Simulation summary

Q: What does HSE give for MgAl3As3Te (P3m1)?
A: The calculated direct band gap is 1.61 eV and the calculated band-gap energy (incl. SOC) is 0.89 eV.

Q: What does HSE give for calcium magnesium sulfide (CaMgS2) (I4_1/amd)?
A: The calculated energy band gap is 3.93 eV.

Task: estimate the r²SCAN result for the Co-Rh-Zn compound CoRh2Zn (Fm-3m).
Answer: bulk modulus K 211 GPa

Q: What does r²SCAN give for NaGdAg3Ir3(SO4)8 (C2)?
A: The heat of formation is -1.33 eV atom⁻¹.

Task: estimate the r2SCAN+rVV10 result for the (110) surface of Nb3W2Si3C (P4/mmm).
Answer: WF 4.27 eV

Q: What does r²SCAN give for CsPa3O2N4 (P-3m1)?
A: The crystal density is 9.52 g/cm³, the energy above the convex hull of competing phases is 24 meV per atom and the cohesive energy (E_coh) is 6.78 eV atom⁻¹.

Q: What does r²SCAN give for Cd4Be3Si3O12Te (P-43n)?
A: The crystal density is 4.61 g/cm³, the energy above the convex hull of competing phases is -26 meV per atom and the cohesive energy (E_coh) is 5.27 eV atom⁻¹.

Q: What does r²SCAN give for the Zr-W-Re compound Zr4W3Re5 (R-3m)?
A: The heat of formation is -0.30 eV atom⁻¹.